DFT results

| Crystal | Case | Method | Remark | Result |
|---|---|---|---|---|
| a shorted capacitor of polar (Pca21) HfO2 (001) between W(110) electrodes | 8 cation planes thick, bcc W strained to fit the film, abrupt single-domain model, polarization counted from cubic fluorite, with 1/2 O added and 1/2 H added for each outermost cation at its top interface, polarized away from the top interface, planes counted from the interface that the polarization points away from | r²SCAN+rVV10 | not checked against measurements | mean cation Bader charge in cation plane 7 2.65 e; mean cation Bader charge in cation plane 8 2.29 e |
| short-circuited TiN(111)/Al0.67Sc0.33N(0001)/TiN(111) capacitor with a wurtzite film and Ti-terminated electrodes | 8 cation planes thick, ordered alloy with zigzag chains of the rarer cation, rock-salt TiN strained to fit the film, abrupt single-domain model, polarized from bottom to top, with one N vacancy in the layer of cation plane 2 from the bottom, one per 55 Å², neutral cell, planes counted from the interface that the polarization points away from | r²SCAN+rVV10 | not checked against measurements; the electrode is strained by up to 5.6% | mean cation Bader charge in cation plane 7 2.22 e; mean cation Bader charge in cation plane 8 1.73 e |
| ferroelectric Pca2_1 ZrO2(001) film sandwiched between W(110) electrodes under short-circuit conditions | 8 cation planes thick, bcc W strained to fit the film, abrupt single-domain model, polarization counted from cubic fluorite, with 1/2 F added for each outermost cation at its top interface, polarized away from the top interface, planes counted from the interface that the polarization points away from | r²SCAN+rVV10 | not checked against measurements | mean cation Bader charge in cation plane 7 2.67 e; mean cation Bader charge in cation plane 8 2.27 e |
| a shorted capacitor of tetragonal (P4mm) PbTiO3 (001) between Co-ended CoAl(001) electrodes | 16 cation planes thick, ending in TiO2 below and PbO above, CsCl-type CoAl strained to fit the film, abrupt single-domain model, polarized toward the top interface, planes counted from the interface that the polarization points away from | r²SCAN+rVV10 | not checked against measurements | mean cation Bader charge in cation plane 7 2.30 e; mean cation Bader charge in cation plane 8 1.43 e; mean cation Bader charge in cation plane 9 2.30 e; mean cation Bader charge in cation plane 10 1.43 e; mean cation Bader charge in cation plane 11 2.30 e; mean cation Bader charge in cation plane 12 1.43 e |
| ferroelectric Pca2_1 HfO2(001) film sandwiched between Mo(110) electrodes under short-circuit conditions | 8 cation planes thick, bcc Mo strained to fit the film, abrupt single-domain model, polarization counted from cubic fluorite, with 1/2 O added for each outermost cation at its top interface, polarized toward the top interface, planes counted from the interface that the polarization points away from | r²SCAN+rVV10 | not checked against measurements | mean cation Bader charge in cation plane 7 2.65 e; mean cation Bader charge in cation plane 8 2.49 e |